We ran r2SCAN on YSc2GaN4 in P1 (P1 order with 50% unlike pairs) and found that its ΔE relative to the Cm ordered structure (54% unlike pairs) is 11.61 meV atom⁻¹.
We ran HSE06 on CaCu2SiSe3Te in Cm (Cm order with 44% unlike pairs) (remark: doubtful: it includes the strain energy of another functional's geometry) and found that its ΔE relative to the Cm ordered structure (54% unlike pairs) is 4.984 meV atom⁻¹.